Calculated properties

When the reaction C5H10F3OSi* + H* → C5H11F3OSi at a full inhibitor layer of (dimethylamino)dimethyl(3,3,3-trifluoropropyl)silane (bound by SiMe2(C2H4CF3)(NMe2) + H* → SiC5H10F3* + C2H7N; 1.8 per nm²) on amorphous Al2O3 with 7.2 OH per nm² (1.11 nm² cell) is calculated with transition-state theory on optB88-vdW//r2SCAN+rVV10 (remark: r2SCAN+rVV10 missed its lab check on layers' densities and losses; one patch of a glass that a learned potential made; the slab has a lower form), the common logarithm of the net per-site reaction rate in s⁻¹ at 150 °C, competition from other reactions ignored is -12.9, the common logarithm of the net per-site reaction rate in s⁻¹ at 250 °C, competition from other reactions ignored is -6.8, the common logarithm of the net per-site reaction rate in s⁻¹ at 350 °C, competition from other reactions ignored is -2.6 and the common logarithm of the net per-site reaction rate in s⁻¹ at 450 °C, competition from other reactions ignored is 0.4.

We ran transition-state theory on ωB97M-V//r2SCAN+rVV10 on the reaction [CH3S]* + Hf(NMe2)4 → NMe2* + [CH3S]Hf(NMe2)3 (Hf(NMe2)4 = tetrakis(dimethylamido)hafnium) at a full inhibitor layer of methanethiol (bound by MeSH + OH* → CH3S* + H2O; 3.3 per nm²) on a-HfO2 slab with 6.7 surface OH per nm² (1.19 nm² slab cell, gas phase at 10 Pa) (remark: not checked against measurements; from a constrained structure, not a true saddle; one patch of a glass that a learned potential made; the products lie above the transition state; the separated products may be too high; with estimated vibrations) and found that its common logarithm of the net per-site reaction rate in s⁻¹ at 150 °C, competition from other reactions ignored is -3.7, its common logarithm of the net per-site reaction rate in s⁻¹ at 250 °C, competition from other reactions ignored is -4.4 and its common logarithm of the net per-site reaction rate in s⁻¹ at 350 °C, competition from other reactions ignored is -5.0.

When the reaction [C2F3O2]* + Ru(tmm)(CO)3 → [C2F3O2]Ru(tmm)(CO)2* + CO (Ru(tmm)(CO)3 = tricarbonyl(trimethylenemethane)ruthenium) at a full inhibitor layer of CF3COOH (bound by CF3COOH + OH* → C2O2F3* + H2O; 3.4 per nm²), less one molecule per cell, on amorphous SiO2 with 4.1 OH per nm² (1.45 nm² cell, gas at 10 Pa) is calculated with transition-state theory on HSE06-D3(BJ)//r2SCAN+rVV10 (remark: not checked against measurements; an unconfirmed saddle; one patch of a glass that a learned potential made; the slab has a lower form; with estimated vibrations), the common logarithm of the net per-site reaction rate in s⁻¹ at 150 °C, competition from other reactions ignored is -16.7, the common logarithm of the net per-site reaction rate in s⁻¹ at 250 °C, competition from other reactions ignored is -13.8 and the common logarithm of the net per-site reaction rate in s⁻¹ at 350 °C, competition from other reactions ignored is -11.8.

We ran transition-state theory on rev-vdW-DF2//r2SCAN+rVV10 on the reaction Mo(CO)6 → Mo(CO)5* + CO* at a full inhibitor layer of aniline (bound by aniline → C6H6N* + ½ H2; 2.0 per nm²), less one molecule per cell, on pristine W(110) (1.48 nm² slab cell, gas phase at 10 Pa) (remark: not checked against measurements; from a constrained structure, not a true saddle; other bonds change too; with estimated vibrations) and found that its common logarithm of the net per-site reaction rate in s⁻¹ at 150 °C, competition from other reactions ignored is 4.2, its common logarithm of the net per-site reaction rate in s⁻¹ at 250 °C, competition from other reactions ignored is 4.2 and its common logarithm of the net per-site reaction rate in s⁻¹ at 350 °C, competition from other reactions ignored is 4.1.

We ran transition-state theory on optB88-vdW//r2SCAN+rVV10 on the reaction Ru(tmm)(CO)3 → Ru(tmm)(CO)2* + CO (Ru(tmm)(CO)3 = tricarbonyl(trimethylenemethane)ruthenium) at a full inhibitor layer of bis(dimethylamino)dimethylsilane (bound by SiMe2(NMe2)2 + H* → SiC4H12N* + C2H7N; 2.0 per nm²), less one molecule per cell, on β-Si3N4(0001) with 6.0 OH and 6.0 NH per nm² (1.50 nm² cell, gas at 10 Pa) (remark: not checked against measurements; the reference layer relaxed to a lower form; the slab has a lower form; with estimated vibrations) and found that its common logarithm of the net per-site reaction rate in s⁻¹ at 150 °C, competition from other reactions ignored is -8.8, its common logarithm of the net per-site reaction rate in s⁻¹ at 250 °C, competition from other reactions ignored is -7.1 and its common logarithm of the net per-site reaction rate in s⁻¹ at 350 °C, competition from other reactions ignored is -6.0.

When the reaction PhNMe2 → C8H10N* + H* (by C-H scission, on the surface's metal atoms; PhNMe2 = N,N-dimethylaniline) on pristine (100) surface of TiN (1.16 nm² slab cell, gas phase at 10 Pa) is calculated with transition-state theory on rev-vdW-DF2//r2SCAN+rVV10 (remark: this method missed its lab check on sticking probabilities; assumes that the H is carried off), the common logarithm of the net per-site reaction rate in s⁻¹ at 150 °C, competition from other reactions ignored is -6.8, the common logarithm of the net per-site reaction rate in s⁻¹ at 250 °C, competition from other reactions ignored is -5.9, the common logarithm of the net per-site reaction rate in s⁻¹ at 350 °C, competition from other reactions ignored is -5.2 and the common logarithm of the net per-site reaction rate in s⁻¹ at 450 °C, competition from other reactions ignored is -4.7.

When the reaction [C4H9O3P]H* + MoCl5 → [C4H9O3P]MoCl4* + HCl at a full inhibitor layer of butylphosphonic acid (bound by BuPO3H2 + OH* → PC4H10O3* + H2O; 3.4 per nm²), less one molecule per cell, on a-TiO2 slab with 4.1 surface OH per nm² (1.46 nm² slab cell, gas phase at 10 Pa) is calculated with transition-state theory on r2SCAN+rVV10 (remark: not checked against measurements; from a constrained structure, not a true saddle; one patch of a glass that a learned potential made; the products lie above the transition state; the reference layer relaxed to a lower form; with estimated vibrations), the common logarithm of the net per-site reaction rate in s⁻¹ at 250 °C, competition from other reactions ignored is 3.6, the common logarithm of the net per-site reaction rate in s⁻¹ at 400 °C, competition from other reactions ignored is 2.5 and the common logarithm of the net per-site reaction rate in s⁻¹ at 550 °C, competition from other reactions ignored is 1.8.

When the reaction MoO2Cl2 → MoO2Cl* + Cl* at a full inhibitor layer of acetylacetone (enol) (bound by Hacac → C5H7O2* + ½ H2; 2.7 per nm²) on pristine Cu(111) (1.48 nm² slab cell, gas phase at 10 Pa) is calculated with transition-state theory on optB88-vdW//r2SCAN+rVV10 (remark: not checked against measurements; from a constrained structure, not a true saddle; the adsorbed precursor is ionized, so this holds only at about one per cell; the inhibitors move aside, over an unknown barrier; the product can fall back, so it assumes a further step that takes 1 s; the top may be a constrained point on the way into the layer; with estimated vibrations), the common logarithm of the net per-site reaction rate in s⁻¹ at 250 °C, competition from other reactions ignored is 0.6, the common logarithm of the net per-site reaction rate in s⁻¹ at 400 °C, competition from other reactions ignored is -2.4 and the common logarithm of the net per-site reaction rate in s⁻¹ at 550 °C, competition from other reactions ignored is -4.3.

We ran transition-state theory on rev-vdW-DF2//r2SCAN+rVV10 on the reaction [C5H14NSi]* + HfCpCl3 → Cl* + [C5H14NSi]Hf(C5H5)Cl2* (HfCpCl3 = trichloro(cyclopentadienyl)hafnium) at a full inhibitor layer of (dimethylamino)trimethylsilane (bound by SiMe3(NMe2) → SiC5H14N* + ½ H2; 1.9 per nm²) on bare Ru(0001) (1.57 nm² cell, gas at 10 Pa) (remark: not checked against measurements; an unconfirmed saddle; the product can fall back, so it assumes a further step that takes 1 s; with estimated vibrations) and found that its common logarithm of the net per-site reaction rate in s⁻¹ at 150 °C, competition from other reactions ignored is -16.4, its common logarithm of the net per-site reaction rate in s⁻¹ at 250 °C, competition from other reactions ignored is -16.0 and its common logarithm of the net per-site reaction rate in s⁻¹ at 350 °C, competition from other reactions ignored is -15.8.

When the reaction Mo(CO)6 → Mo(CO)5* + CO on a-Ta2O5 slab with 4.7 surface OH per nm² (1.27 nm² slab cell, gas phase at 10 Pa) is calculated with transition-state theory on optB88-vdW//r2SCAN+rVV10 (remark: r2SCAN+rVV10 missed its lab check on sticking probabilities; one patch of a glass that a learned potential made; the slab has a lower form), the common logarithm of the net per-site reaction rate in s⁻¹ at 150 °C, competition from other reactions ignored is -5.2, the common logarithm of the net per-site reaction rate in s⁻¹ at 250 °C, competition from other reactions ignored is -4.3, the common logarithm of the net per-site reaction rate in s⁻¹ at 350 °C, competition from other reactions ignored is -3.7 and the common logarithm of the net per-site reaction rate in s⁻¹ at 450 °C, competition from other reactions ignored is -3.2.